DFT results

NbV₂WSi₈ in #47, at 2 gigapascals
functional: PBE
density of states N(E) averaged over approximately E_F ± 0.4 eV: 0.340 states/eV per atom

TiV₄Si₃ in #140, -1.2% (001) biaxial strain
functional: PBE
strain energy: 5.339 meV per atom
mean in-plane stress σ_∥ (positive = tensile): -4.974 GPa

paraelectric lithium tantalate
functional: PBE
theoretical lowest direct bandgap: 3.453 eV
experimental value: LiTaO3 (R3c): smallest direct gap = 4.9 eV (298 K)

rock-salt LaTe in Fm-3m
functional: LDA
density of states N(E) averaged over approximately E_F ± 0.2 eV: 0.571 states/eV per atom
average electron speed at the Fermi level: 8.259 10⁵ m/s

RbLaHf₂O₆ in #123
functional: PBE
remark: without LO-TO splitting
highest optical phonon frequency at Γ: 748 1/cm

Co3Ni in P2/m
functional: MACE-MPA-0 (machine-learned potential)
Voigt–Reuss–Hill shear modulus: 98.27 GPa
Hill-averaged Young's modulus: 255.0 GPa
ν_H: 0.297
polycrystalline longitudinal sound velocity: 6.159 km/s
polycrystalline transverse sound velocity: 3.308 km/s
Θ_D (elastic): 496.2 K

SiGe in Pmna
functional: r2SCAN
theoretical band gap: 0.7 eV
experimental value: Si0.5Ge0.5 (alloy, amorphous): optical gap = 1.45 eV (film, hydrogenated a-Si,Ge:H, about 50 at.% Ge, glow discharge, Tauc plot)

Y₂Sc₂InN₅ in #139, under biaxial strain of +1% in the (001) plane, other dimensions fixed
functional: rev-vdW-DF2
theoretical band gap: 0.3 eV

TiN in P63/mmc
functional: PBEsol
remark: doubtful
average electron speed at the Fermi level: 3.623 10⁵ m/s

FeCo2Mn2 in I4/mmm
functional: MACE-MPA-0 (machine-learned potential)
elastic tensor component C44: 128.0 GPa
ν_H: 0.255
polycrystalline longitudinal sound velocity: 5.635 km/s
polycrystalline transverse sound velocity: 3.233 km/s
Θ_D (elastic): 482.9 K

LiGaGe in #186, -1% (0001) biaxial strain
functional: PBEsol
lattice parameter a: 4.154 Å
unit-cell parameter c: 6.796 Å
theoretical density: 4.882 g cm⁻³
mean nearest-neighbor separation: 2.585 Å
shortest Ga–neighbor distance in the first coordination shell: 2.522 Å
maximum first-shell Ga–neighbour separation r_max: 2.753 Å
experimental value: unstrained LiGaGe (P63mc): a = 4.175, c = 6.783 Å (X-ray diffraction); unstrained LiGaGe (hexagonal, P63mc): density = 4.84 g/cm³ (from lattice constants)

Hf9Mn4Fe in P63/mmc
functional: PBE
largest atomic spin magnetic moment: 0.430 μB

ordered Ta₀.₅Nb₀.₅P in #8
functional: PW91
remark: doubtful: it includes the strain energy of another functional's geometry
formation energy from the elements: -1.0 eV/atom

Mn5Fe5B4Si2 in Cm, -2% biaxial strain in the (001) plane
functional: PET-OMat-S (machine-learned potential)
strain energy: 9.563 meV per atom
mean in-plane stress σ_∥ (positive = tensile): -7.840 GPa

Ru2NiAl3 in Pmmm, +2.25% uniaxial strain along [100]
functional: LDA
density of states N(E) averaged over approximately E_F ± 0.4 eV: 0.374 states/eV per atom

Ge₂BiSbSe₅ in #8
functional: PBEsol
formation energy from the elements: -0.2 eV/atom